First-principles data

According to DFT (r2SCAN), a (001) slab of NiS2 (space group Pnnm, #58) has a surface energy of 0.74 J/m2.

At the DFT (r2SCAN) level, a (0001) slab of Hf4CS (space group R3m, #160) (alternative slab cut) shows a surface energy of 1.90 J/m2.

At the DFT (PBE) level, a (331) slab of fcc La (space group Fm-3m, #225) shows a surface energy of 0.76 J/m2.

According to DFT (r2SCAN), a (110) slab of LaMg2Si2 (space group P4/mmm, #123) has a surface energy of 1.08 J/m2.

According to DFT (r2SCAN), a (211) slab of Yb2Pd2Cd (space group P4/mbm, #127) has a surface energy of 0.97 J/m2.

According to DFT (PBE), the (111) surface of LuNi4Sn (space group F-43m) (no spin) has a surface energy of 1.43 J/m2.

According to DFT (r2SCAN), a (001) slab of KNi2As2 (space group I4/mmm, #139) (nonmagnetic calculation) has a surface energy of 0.39 J/m2.

At the DFT (r2SCAN) level, the (001) surface of Ca2Pt2Cd (space group Immm) shows a surface energy of 0.89 J/m2.

According to DFT (PBE), a (331) slab of CaScRh2 (space group Fm-3m, #225) has a surface energy of 1.27 J/m2.

At the DFT (PBE) level, the (110) surface of Pt3Cd (space group Pm-3m) shows a surface energy of 1.29 J/m2.

According to DFT (PBE), a (0001) slab of CsBa2Au5Sn (space group P3m1, #156) has a surface energy of 0.25 J/m2.

At the DFT (PBE) level, a (001) slab of Ba2Mo3ReP4 (space group P4_2/mcm, #132) (alternative slab cut) shows a surface energy of 0.98 J/m2.

According to DFT (PBE), a (100) slab of A15 W has a surface energy of 3.35 J/m2. In the lab, W (Im-3m) shows a mean surface energy of 2.9 J/m² (crystal-vapour).

According to r2SCAN+rVV10, a (101) slab of demicheleite-(I) (BiSI) has a surface energy of 0.22 J/m2.

According to DFT (PBE), a (210) slab of ThOs (space group Pm-3m, #221) (remark: perhaps lowered by a distortion) has a surface energy of 1.03 J/m2.

At the DFT (r2SCAN) level, the (110) surface of ScMo3 (space group Pm-3n) shows a surface energy of 2.18 J/m2.

At the r2SCAN+rVV10 level, a (110) slab of BaBe2Se3 (space group Cmcm, #63) shows a surface energy of 0.45 J/m2.

At the r2SCAN+rVV10 level, a (001) slab of BaUO4 (space group I4_1/a, #88) (remark: perhaps lowered by a distortion) shows a surface energy of 0.41 J/m2.

According to r2SCAN+rVV10, a (100) slab of AcPaO4 (space group Cmc2_1, #36) has a surface energy of 1.17 J/m2.

At the DFT (PBE) level, a (001) slab of TiIr (space group Cmcm, #63) shows a surface energy of 2.20 J/m2.

According to DFT (PBE), a (111) slab of CsCl-type ZrIr has a surface energy of 1.51 J/m2.

At the DFT (r2SCAN) level, a (21-31) slab of Nb5Ga4 (space group P6_3/mcm, #193) shows a surface energy of 2.26 J/m2.

At the DFT (PBE) level, a (0001) slab of LiRh (space group P-6m2, #187) (alternative slab cut) shows a surface energy of 1.62 J/m2.

According to DFT (PBE), a (111) slab of CrB-type NbB has a surface energy of 3.02 J/m2.

According to DFT (r2SCAN), the (100) surface of CsNaPd4As4 (space group Pmc21) (another cut) has a surface energy of 0.38 J/m2.

At the DFT (r2SCAN) level, a (001) slab of PdAgH (space group P4/mmm, #123) shows a surface energy of 0.97 J/m2.

According to DFT (r2SCAN), a (100) slab of BaIrB2 (space group Amm2, #38) has a surface energy of 0.91 J/m2.

According to DFT (PBE), a (001) slab of CsIrSn (space group P4/nmm, #129) has a surface energy of 0.03 J/m2.

According to DFT (r2SCAN), a (112) slab of TbNi2Si2 (space group I4/mmm, #139) (nonmagnetic calculation) has a surface energy of 1.82 J/m2.

According to DFT (r2SCAN), a (331) slab of Heusler Ni2CuSb (nonmagnetic calculation) has a surface energy of 1.23 J/m2.

At the DFT (PBE) level, the (101) surface of Pd2ZnH2 (space group I4/mmm) shows a surface energy of 0.80 J/m2.

At the DFT (PBE) level, the (111) surface of L12 TiPt3 (space group Pm-3m) shows a surface energy of 1.66 J/m2.